Simulation summary

| Compound | Symmetry | Theory | Remark | E_mix (ref. Cs6InAs3 and K6InAs3, both P21/m) [meV/atom] |
|---|---|---|---|---|
| ordered Cs3.5K2.5InAs3 | Pm | PBE | doubtful: the cell and its end members may not have kept one structure | 12.48 |